Ba$_2$VS$_4$ (Pnma)
functional: DFT-r2SCAN
ρ: 3.98 g/cc
decomposition energy (negative if stable): 17 meV atom⁻¹
cohesive energy: 4.83 eV/atom
electronic density of states at the Fermi level N(E$_F$): 0.23 per eV per atom

Ba$_8$CaZn$_7$As$_8$F$_8$ (I$\bar{4}$m2)
functional: r²SCANh
ρ: 5.52 g/cc
decomposition energy (negative if stable): 23 meV atom⁻¹

Ge3TeSe2 (P-3m1)
functional: r²SCAN+rVV10
ρ: 5.52 g/cc
decomposition energy (negative if stable): 20 meV atom⁻¹
cohesive energy: 3.51 eV/atom
electronic density of states at the Fermi level N(E$_F$): 0.08 per eV per atom

NaRe$_2$O$_6$ (Fm$\bar{3}$m)
functional: DFT-PBEsol
ρ: 7.49 g/cc
decomposition energy (negative if stable): -16 meV atom⁻¹
electronic density of states at the Fermi level N(E$_F$): 0.25 per eV per atom

Zr$_3$C$_2$ (R$\bar{3}$m), non-spin-polarized
functional: DFT-r2SCAN
ρ: 6.29 g/cc
cohesive energy: 7.31 eV/atom
electronic density of states at the Fermi level N(E$_F$): 0.364 per eV per atom

La2Cu2Ag (P4/mbm)
functional: DFT-r2SCAN
ρ: 7.30 g/cc
decomposition energy (negative if stable): 40 meV atom⁻¹
cohesive energy: 3.89 eV/atom
electronic density of states at the Fermi level N(E$_F$): 0.73 per eV per atom

Sr$_2$PtZn$_3$ (Cm)
functional: DFT-r2SCAN
ρ: 6.63 g/cc
decomposition energy (negative if stable): 25 meV atom⁻¹
cohesive energy: 2.77 eV/atom
electronic density of states at the Fermi level N(E$_F$): 0.57 per eV per atom

LiMn3O6 (Cm)
functional: DFT-r2SCAN
ρ: 4.68 g/cc
decomposition energy (negative if stable): 14 meV atom⁻¹
cohesive energy: 4.93 eV/atom

breithauptite (nickel antimonide)
functional: revTPSS
ρ: 8.78 g/cc
electronic density of states at the Fermi level N(E$_F$): 0.53 per eV per atom
experimental value: density 8.74 g/cm³ (hexagonal, 298 K)

ordered Cu$_2$Se$_{2.5}$S$_{0.5}$ (Pmmn)
functional: DFT-r2SCAN
ρ: 5.86 g/cc
decomposition energy (negative if stable): 71 meV atom⁻¹
cohesive energy: 3.23 eV/atom
electronic density of states at the Fermi level N(E$_F$): 0.64 per eV per atom

A15 Mo$_3$Os
functional: r²SCAN+rVV10
ρ: 13.03 g/cc
decomposition energy (negative if stable): 30 meV atom⁻¹
cohesive energy: 6.64 eV/atom
electronic density of states at the Fermi level N(E$_F$): 0.90 per eV per atom
experimental value: density 13.1 g/cm³ (approximate)

Sc$_2$NiAl$_4$Si$_2$ (I4/mmm)
functional: r²SCAN+rVV10
ρ: 3.53 g/cc
decomposition energy (negative if stable): 7 meV atom⁻¹
cohesive energy: 4.82 eV/atom
electronic density of states at the Fermi level N(E$_F$): 0.32 per eV per atom

Mg4CdSe5 (P3m1)
functional: r²SCAN+rVV10
ρ: 3.78 g/cc
decomposition energy (negative if stable): 17 meV atom⁻¹
cohesive energy: 3.52 eV/atom

GdCoSi$_2$ (Amm2)
functional: DFT-r2SCAN
ρ: 6.79 g/cc
cohesive energy: 5.08 eV/atom
electronic density of states at the Fermi level N(E$_F$): 0.53 per eV per atom

Sc5Ge3 (P63/mcm)
functional: r²SCAN+rVV10
ρ: 4.61 g/cc
decomposition energy (negative if stable): -111 meV atom⁻¹
cohesive energy: 5.10 eV/atom
electronic density of states at the Fermi level N(E$_F$): 0.54 per eV per atom

yttrium difluoride (YF$_2$) (I4/mmm)
functional: DFT-r2SCAN
ρ: 5.05 g/cc
cohesive energy: 5.59 eV/atom
electronic density of states at the Fermi level N(E$_F$): 0.259 per eV per atom

LaIr$_3$Ga$_2$ (P6/mmm)
functional: DFT-r2SCAN
ρ: 13.40 g/cc
decomposition energy (negative if stable): -41 meV atom⁻¹
cohesive energy: 5.91 eV/atom
electronic density of states at the Fermi level N(E$_F$): 0.56 per eV per atom

RbErTe$_2$ (R$\bar{3}$m)
functional: r²SCAN+rVV10
ρ: 5.85 g/cc
decomposition energy (negative if stable): -152 meV atom⁻¹

Ca$_3$MnV$_4$(PO$_4$)$_8$ (C2/m)
functional: r²SCAN+U
ρ: 3.35 g/cc
decomposition energy (negative if stable): 7 meV atom⁻¹

chalcopyrite magnesium germanium phosphide
functional: DFT-r2SCAN
ρ: 2.99 g/cc
decomposition energy (negative if stable): 4 meV atom⁻¹
cohesive energy: 3.49 eV/atom
experimental value: MgGeP2 (sphalerite, F-43m): density 2.92 g/cm³ (298 K, X-ray)

LiMg$_6$CrO$_8$ (P4/mmm)
functional: DFT-HSE06
ρ: 3.83 g/cc
decomposition energy (negative if stable): 40 meV atom⁻¹

HgZn$_2$Te$_2$S (Cmc2$_1$)
functional: r²SCAN+rVV10
ρ: 6.35 g/cc
decomposition energy (negative if stable): 82 meV atom⁻¹
cohesive energy: 2.49 eV/atom

Mg$_7$In$_2$ (C2/m)
functional: DFT-r2SCAN
ρ: 3.31 g/cc
decomposition energy (negative if stable): 18 meV atom⁻¹
cohesive energy: 1.95 eV/atom
electronic density of states at the Fermi level N(E$_F$): 0.38 per eV per atom

CaMg$_2$F$_6$ (P$\bar{3}$1m)
functional: DFT-r2SCAN
ρ: 3.00 g/cc
decomposition energy (negative if stable): 25 meV atom⁻¹
cohesive energy: 5.14 eV/atom

Hg$_8$Cd$_3$TiTe$_{12}$ (P1)
functional: r²SCAN+rVV10
ρ: 7.05 g/cc
decomposition energy (negative if stable): 58 meV atom⁻¹
cohesive energy: 2.14 eV/atom

RuNiLa2O6 (P2_1/c)
functional: r²SCAN+U
ρ: 7.19 g/cc
decomposition energy (negative if stable): -17 meV atom⁻¹

TiW$_7$ (P4/mmm)
functional: DFT-r2SCAN
ρ: 17.50 g/cc
decomposition energy (negative if stable): 0 meV atom⁻¹
cohesive energy: 7.62 eV/atom
electronic density of states at the Fermi level N(E$_F$): 0.35 per eV per atom

TiTaSi (Fmmm)
functional: DFT-r2SCAN
ρ: 9.04 g/cc
decomposition energy (negative if stable): -11 meV atom⁻¹
cohesive energy: 6.46 eV/atom
electronic density of states at the Fermi level N(E$_F$): 0.59 per eV per atom

ordered Bi$_2$Te$_{2.5}$S$_{0.5}$ (Cm)
functional: r²SCAN+rVV10
ρ: 7.44 g/cc
decomposition energy (negative if stable): 28 meV atom⁻¹
cohesive energy: 2.85 eV/atom

bcc vanadium
functional: r²SCAN+rVV10
ρ: 6.43 g/cc
cohesive energy: 4.93 eV/atom
electronic density of states at the Fermi level N(E$_F$): 1.651 per eV per atom
experimental value: density 6 g/cm³ (298 K), cohesive energy 514.2 kJ/mol (enthalpy of atomisation)

Rb$_2$SiAs$_2$ (Ibam)
functional: r²SCAN+rVV10
ρ: 3.66 g/cc
decomposition energy (negative if stable): -94 meV atom⁻¹
cohesive energy: 3.10 eV/atom

Zr30Nb6C30N (P2/m), no spin
functional: DFT-r2SCAN
ρ: 6.69 g/cc
cohesive energy: 7.52 eV/atom
electronic density of states at the Fermi level N(E$_F$): 0.267 per eV per atom